Simulation summary

Compound & Symmetry & Method & Mass density [g cm⁻³] & Signed distance to the hull of all other phases (positive above) [meV/atom] & Cohesive energy of the solid [eV/atom] & Fermi-level density of states [per eV per atom] \\
\hline
VFeNi₆ & P4/mmm, No. 123 & r²SCAN+rVV10 & 8.87 & 38 & 5.06 & 0.40 \\
Cr₂VS₃ & P6₃/mcm, No. 193 & r2SCAN meta-GGA & 4.35 & 37 & 4.42 & 0.39 \\
Mn₂BS₄ & Fd3̄m, No. 227 & DFT (PBE) & 4.22 & 155 & 4.14 & 0.55 \\
TaW₄C₄N & Amm2, No. 38 & r2SCAN meta-GGA & 15.48 & 24 & 7.90 & 0.11 \\